DFT results

polar orthorhombic ZrO2, +3.6% shear strain between [001] and [010] by r²SCAN => E_strained − E_unstrained 3.961 meV/atom, shear stress 3.083 GPa
Hg5Se2Te3 in R3m, +0.75% uniaxial strain along [1-100] by HSE06 => E_strained − E_unstrained 0.241 meV/atom, axial stress under uniaxial loading (tensile positive) 0.332 GPa
cuprite Cu2O, +1.5% biaxial strain in the (111) plane by rigid-ion Morse (force field) => E_strained − E_unstrained 1.948 meV/atom, average in-plane normal stress (+ tensile, − compressive) 1.702 GPa
ScAlN2 in P3m1, -1.6% biaxial strain in the (0001) plane by PET-OMAD-S (machine-learned potential) => E_strained − E_unstrained 4.339 meV/atom, average in-plane normal stress (+ tensile, − compressive) -3.724 GPa
B2 CoTi in Pm-3m, +3% biaxial strain in the (110) plane, other dimensions held by LDA (remark: doubtful) => E_strained − E_unstrained 27.39 meV/atom, average in-plane normal stress (+ tensile, − compressive) 11.96 GPa
A15 W, -1.2% biaxial strain in the (110) plane by EAM (force field) => E_strained − E_unstrained 3.967 meV/atom, average in-plane normal stress (+ tensile, − compressive) -3.416 GPa
Lu2BiSbO6 in R3, +0.5% biaxial strain in the (0001) plane by MS-B86bl (remark: doubtful) => E_strained − E_unstrained 0.418 meV/atom, average in-plane normal stress (+ tensile, − compressive) 0.984 GPa
Hf2TiTe6 in P-3m1, +2% biaxial strain in the (0001) plane, other dimensions held by rVV10 (remark: doubtful) => E_strained − E_unstrained 7.085 meV/atom
Zn5S3SeTe in R3m, -1.5% biaxial strain in the (10-10) plane by PET-OMat-S (machine-learned potential) => E_strained − E_unstrained 3.510 meV/atom, average in-plane normal stress (+ tensile, − compressive) -1.682 GPa
zinc-blende CdTe in F-43m, -0.8% uniaxial strain along [110] by PBEsol+D3 => E_strained − E_unstrained 0.253 meV/atom, axial stress under uniaxial loading (tensile positive) -0.309 GPa
MnCuAs in P4/nmm, -3% biaxial strain in the (001) plane, other dimensions held by CHGNet 0.3.0 (machine-learned potential) (remark: not the ground state) => E_strained − E_unstrained 10.51 meV/atom, average in-plane normal stress (+ tensile, − compressive) -2.771 GPa
AlGa3PAs3 in Pmm2, +3% biaxial strain in the (001) plane, other dimensions held by optB86b-vdW => E_strained − E_unstrained 18.82 meV/atom, average in-plane normal stress (+ tensile, − compressive) 4.172 GPa
PtS2 in P6_3mc, +1.6% biaxial strain in the (0001) plane by LDA => E_strained − E_unstrained 6.393 meV/atom, average in-plane normal stress (+ tensile, − compressive) 3.574 GPa
AlInMgO4 in R3m, +2% uniaxial strain along [0001], other dimensions held by r²SCAN => E_strained − E_unstrained 3.527 meV/atom, axial stress under uniaxial loading (tensile positive) 5.420 GPa
Cd3MgBa2Ge4 in C222, -1% biaxial strain in the (001) plane by r²SCAN => E_strained − E_unstrained 1.333 meV/atom, average in-plane normal stress (+ tensile, − compressive) -0.939 GPa
W2SO5 in P4mm, +1% biaxial strain in the (110) plane by PBEsol (remark: doubtful: it relaxed to a cell whose proportions differ from the given one's by over 8%) => E_strained − E_unstrained 2.216 meV/atom, average in-plane normal stress (+ tensile, − compressive) 1.946 GPa
WV in Fd-3m, +1.5% biaxial strain in the (111) plane, other dimensions held by PET-OMat-S (machine-learned potential) => E_strained − E_unstrained 9.920 meV/atom, average in-plane normal stress (+ tensile, − compressive) 6.933 GPa
chalcopyrite InCuS2 in I-42d, +3% biaxial strain in the (001) plane by SOGGA => E_strained − E_unstrained 7.534 meV/atom, average in-plane normal stress (+ tensile, − compressive) 1.969 GPa
epsilon-TaN in P-62m, -0.8% biaxial strain in the (0001) plane by PET-OMat-S (machine-learned potential) => E_strained − E_unstrained 3.009 meV/atom, average in-plane normal stress (+ tensile, − compressive) -5.299 GPa
β-BeO, +1% biaxial strain in the (110) plane by PET-OMat-S (machine-learned potential) => E_strained − E_unstrained 2.063 meV/atom, average in-plane normal stress (+ tensile, − compressive) 4.437 GPa
Ga2Te5 in I4/m, +1.2% shear strain between [001] and [110] by r²SCAN => E_strained − E_unstrained 0.232 meV/atom, shear stress 0.188 GPa
rock-salt CaO in Fm-3m, +1.6% uniaxial strain along [110], other dimensions held by LDA => E_strained − E_unstrained 2.439 meV/atom, axial stress under uniaxial loading (tensile positive) 3.694 GPa
GaAu2Mn in Fm-3m, -1.2% uniaxial strain along [110] by MACE-MPA-0 (machine-learned potential) => E_strained − E_unstrained 0.227 meV/atom, axial stress under uniaxial loading (tensile positive) -0.344 GPa
wurtzite-stannite ZnAg2SiS4, -2% biaxial strain in the (001) plane by PET-OMat-S (machine-learned potential) => E_strained − E_unstrained 5.742 meV/atom, average in-plane normal stress (+ tensile, − compressive) -2.234 GPa
Sn2CuAu2Co in Immm, +1.5% uniaxial strain along [100] by r²SCAN (remark: not the ground state; doubtful) => E_strained − E_unstrained -11.27 meV/atom, axial stress under uniaxial loading (tensile positive) -1.472 GPa
V2SrO6 in C2/m, +1.6% biaxial strain in the (010) plane by r2SCAN+D3(BJ) => E_strained − E_unstrained 2.381 meV/atom, average in-plane normal stress (+ tensile, − compressive) 1.700 GPa
ZrGeO4 in Cmmm, +1.5% biaxial strain in the (001) plane by rigid-ion Morse (force field) => E_strained − E_unstrained 7.800 meV/atom, average in-plane normal stress (+ tensile, − compressive) 7.398 GPa
rock-salt PbTe, +2.25% uniaxial strain along [110], other dimensions held by r2SCAN+SOC => E_strained − E_unstrained 3.813 meV/atom, axial stress under uniaxial loading (tensile positive) 1.525 GPa
InTlRb2O4 in P2/m, -1% biaxial strain in the (010) plane by r2SCAN+D3(BJ)-ATM => E_strained − E_unstrained 1.644 meV/atom, average in-plane normal stress (+ tensile, − compressive) -1.659 GPa
thortveitite (Sc2Si2O7) in C2/m, +0.5% uniaxial strain along [001] by rigid-ion Morse (force field) => E_strained − E_unstrained 0.182 meV/atom, axial stress under uniaxial loading (tensile positive) 0.974 GPa
Al2CaTe4 in P4/nbm, +1% biaxial strain in the (001) plane, other dimensions held by r²SCAN => E_strained − E_unstrained 1.217 meV/atom, average in-plane normal stress (+ tensile, − compressive) 0.597 GPa
AlInPAs in Pmm2, -0.75% uniaxial strain along [001] by LDA => E_strained − E_unstrained 0.266 meV/atom, axial stress under uniaxial loading (tensile positive) -0.453 GPa